amorphous InGaZnO4 (cooled at 270 K/ps), Zn atom (bonded to 3 O; to 4 O without the defect; 2.54 Å from the defect) at interstitial H (charge -1; as a hydroxyl; nearest metals Ga at 2.4 Å, In at 2.5 Å, Zn at 2.5 Å, In at 2.8 Å and In at 2.8 Å) by r2SCAN meta-GGA (remark: not checked against measurements; a learned potential made the glass; metals trap two of the electrons, and in HSE06 such forms are almost never as stable as charge +1; includes a lasting rearrangement of the glass; without the cell's charged background, about 0.2 eV higher per unit of positive charge; with the core hole its sign may differ) -> initial-state Zn 1s core-level binding energy shift relative to the Zn average in the defect-free film 0.66 eV, initial-state ΔBE(Zn 1s) vs. the same atom without the defect 0.63 eV